Task: estimate the LDA result for La3SiI5(100) (P-1) (7.8 Å film).
Answer: WF 3.57 eV

Q: What does PBE give for TiMo2(010) (Fmmm) (4.6 Å film)?
A: The WF is 4.50 eV.

Task: estimate the PBEsol result for PtNiGe2(100) (Pmn21) (7.2 Å film).
Answer: WF 4.78 eV

Task: estimate the PBEsol result for RhCo2(010) (Immm) (9.0 Å film).
Answer: WF 4.76 eV